DFT results

r2SCAN+rVV10 gives Ho2CuSb4 (P-4m2) a density of 8.52 g/cm^3, a decomposition energy ΔE_d (compound minus competing phases) of 5 meV/atom and a DOS at the Fermi level of 0.31 per eV per atom.
r²SCAN gives KTc3As2 (C2/m) a density of 6.69 g/cm^3, a decomposition energy ΔE_d (compound minus competing phases) of -6 meV/atom, a cohesive energy per atom of 4.57 eV per atom and a DOS at the Fermi level of 0.45 per eV per atom.
r²SCAN predicts that orthorhombic AlCdSbS (Pca21) has a density of 4.50 g/cm^3, a decomposition energy ΔE_d (compound minus competing phases) of 30 meV/atom and a cohesive energy per atom of 3.11 eV per atom.
r2SCAN+rVV10 gives tetragonal SnPb4Te5 (I4/mmm) a density of 7.80 g/cm^3, a decomposition energy ΔE_d (compound minus competing phases) of 3 meV/atom and a cohesive energy per atom of 3.28 eV per atom.
PBEsol gives Y2V2O7 (I-4m2) a density of 5.24 g/cm^3, a decomposition energy ΔE_d (compound minus competing phases) of 40 meV/atom and a DOS at the Fermi level of 0.27 per eV per atom.
r²SCAN gives tetragonal Pd14MnSb (P4/mmm) a density of 11.38 g/cm^3, a decomposition energy ΔE_d (compound minus competing phases) of 11 meV/atom, a cohesive energy per atom of 4.16 eV per atom and a DOS at the Fermi level of 1.01 per eV per atom.
r²SCAN gives Mn2Fe (I4/mmm) a density of 6.78 g/cm^3, a decomposition energy ΔE_d (compound minus competing phases) of 78 meV/atom, a cohesive energy per atom of 3.63 eV per atom and a DOS at the Fermi level of 0.54 per eV per atom.
r2SCAN+rVV10 predicts that Ba4Ta2O9 (P63/m) has a density of 6.69 g/cm^3, a decomposition energy ΔE_d (compound minus competing phases) of 0 meV/atom and a cohesive energy per atom of 6.70 eV per atom.
r2SCAN+rVV10 gives monoclinic TeOF2 (P21) a density of 5.16 g/cm^3, a decomposition energy ΔE_d (compound minus competing phases) of -6 meV/atom and a cohesive energy per atom of 3.65 eV per atom.
r²SCAN gives luzonite-type In0.25Ga0.75P a density of 4.32 g/cm^3, a decomposition energy ΔE_d (compound minus competing phases) of 24 meV/atom and a cohesive energy per atom of 3.52 eV per atom.
r²SCAN predicts that orthorhombic NiMg2Sc (Cmcm) has a density of 3.34 g/cm^3, a decomposition energy ΔE_d (compound minus competing phases) of 62 meV/atom, a cohesive energy per atom of 3.20 eV per atom and a DOS at the Fermi level of 0.71 per eV per atom.
r²SCAN predicts that tetragonal Al3Pt12Ta (P4/mmm) has a density of 18.07 g/cm^3, a decomposition energy ΔE_d (compound minus competing phases) of 2 meV/atom, a cohesive energy per atom of 6.17 eV per atom and a DOS at the Fermi level of 0.45 per eV per atom.
r²SCAN gives orthorhombic MnPt2Si (Cmcm) a density of 13.17 g/cm^3, a decomposition energy ΔE_d (compound minus competing phases) of 2 meV/atom, a cohesive energy per atom of 5.54 eV per atom and a DOS at the Fermi level of 0.23 per eV per atom.
r²SCAN gives monoclinic Sn2Be2AsP3 (C2) a density of 4.30 g/cm^3, a decomposition energy ΔE_d (compound minus competing phases) of 6 meV/atom and a cohesive energy per atom of 3.68 eV per atom.
r²SCAN predicts that CaGe3O4 (P-62c) has a density of 4.57 g/cm^3, a decomposition energy ΔE_d (compound minus competing phases) of 151 meV/atom and a cohesive energy per atom of 4.92 eV per atom.
r²SCAN gives monoclinic sodium cuprate(III) (NaCuO2) (C2/m) a density of 4.34 g/cm^3, a decomposition energy ΔE_d (compound minus competing phases) of -83 meV/atom and a cohesive energy per atom of 3.81 eV per atom.
r2SCAN+U gives LaFeTeO6 (P-31c) a density of 5.67 g/cm^3 and a decomposition energy ΔE_d (compound minus competing phases) of -24 meV/atom.
r2SCAN+D4 gives W3MoSe8 (P-6m2) a density of 8.50 g/cm^3 and a decomposition energy ΔE_d (compound minus competing phases) of 2 meV/atom.
r2SCAN+U gives orthorhombic magnesium orthovanadate (Mg3V2O8) (Cmce) a density of 3.51 g/cm^3 and a decomposition energy ΔE_d (compound minus competing phases) of -28 meV/atom. Experimentally, it has a density of 3.473 g/cm³ (orthorhombic, calculated from unit cell, X-ray).
r²SCAN gives orthorhombic TaCu2RbSe4 (Ama2) a density of 5.45 g/cm^3, a decomposition energy ΔE_d (compound minus competing phases) of -10 meV/atom and a cohesive energy per atom of 4.21 eV per atom.
r²SCAN gives hexagonal GaNiPu (P-62m) a density of 11.75 g/cm^3, a decomposition energy ΔE_d (compound minus competing phases) of -38 meV/atom, a cohesive energy per atom of 4.08 eV per atom and a DOS at the Fermi level of 0.83 per eV per atom.
r2SCAN+U predicts that trigonal VSr2O3 (P-3m1) has a density of 5.32 g/cm^3 and a decomposition energy ΔE_d (compound minus competing phases) of 125 meV/atom.
r²SCAN gives w-aluminum nitride a density of 3.28 g/cm^3, a decomposition energy ΔE_d (compound minus competing phases) of -1634 meV/atom and a cohesive energy per atom of 5.83 eV per atom. In the lab, it shows a density of 3.25 g/cm³ (hexagonal, 293 K) and a cohesive energy of 5.76 eV per atom (heats of formation).
r2SCAN+rVV10 gives gamma-gallium selenide a density of 5.04 g/cm^3, a decomposition energy ΔE_d (compound minus competing phases) of -90 meV/atom and a cohesive energy per atom of 3.54 eV per atom. Experimentally, GaSe (hexagonal, layered) has a density of 5.03 g/cm³.
r2SCAN+rVV10 gives half-Heusler LiMgBi (F-43m) a density of 5.19 g/cm^3, a decomposition energy ΔE_d (compound minus competing phases) of -79 meV/atom and a cohesive energy per atom of 2.52 eV per atom.
r²SCAN predicts that tetragonal Ga2Ba3O6 (I4/mmm) has a density of 6.33 g/cm^3, a decomposition energy ΔE_d (compound minus competing phases) of 80 meV/atom and a cohesive energy per atom of 5.16 eV per atom.
r²SCAN predicts that ZrSbSe (Immm) has a density of 6.85 g/cm^3, a decomposition energy ΔE_d (compound minus competing phases) of 31 meV/atom, a cohesive energy per atom of 4.66 eV per atom and a DOS at the Fermi level of 0.17 per eV per atom.
r2SCAN+rVV10 predicts that tetragonal Al2AuTi (P4/mmm) has a density of 7.95 g/cm^3, a decomposition energy ΔE_d (compound minus competing phases) of -29 meV/atom, a cohesive energy per atom of 4.59 eV per atom and a DOS at the Fermi level of 0.43 per eV per atom.
r²SCAN gives trigonal Ta3HfC2 (P3m1) a density of 14.40 g/cm^3, a decomposition energy ΔE_d (compound minus competing phases) of 40 meV/atom, a cohesive energy per atom of 8.26 eV per atom and a DOS at the Fermi level of 0.47 per eV per atom.
r²SCAN predicts that tetragonal Rh8ScThB8 (P-4m2) has a density of 9.39 g/cm^3, a decomposition energy ΔE_d (compound minus competing phases) of 60 meV/atom, a cohesive energy per atom of 6.32 eV per atom and a DOS at the Fermi level of 0.39 per eV per atom.
r²SCAN gives triclinic OsZr8Y7N16 (P-1) a density of 7.12 g/cm^3, a cohesive energy per atom of 6.75 eV per atom and a DOS at the Fermi level of 0.312 per eV per atom.
r2SCAN+rVV10 predicts that monoclinic Cu3KTe2 (C2/m) has a density of 5.89 g/cm^3, a decomposition energy ΔE_d (compound minus competing phases) of 26 meV/atom and a cohesive energy per atom of 3.43 eV per atom.